Simulation summary

Compound & Space group & System & Theory & Shortest Re–Re distance [angstrom] & Shortest Re–Ru distance [angstrom] & Shortest Ru–Ru distance [angstrom] \\
\hline
ruthenium & P6$_{3}$/mmc, No. 194 & randomly distributed Re_Ru substitutional defects, 6.2 for every 100 atomic sites of the perfect crystal & PBEsol & 2.64 & 2.61 & 2.61 \\